Simulation summary

## C15 CaPt2 [Fd-3m, #227]
PBEsol results
V/N: 18.3 Å³ per atom

## hexagonal Mn-Pt-Al compound Mn6PtAl2 [P-62m, #189], at a pressure of 15 GPa
SCAN results
remark: doubtful
V/N: 11.0 Å³ per atom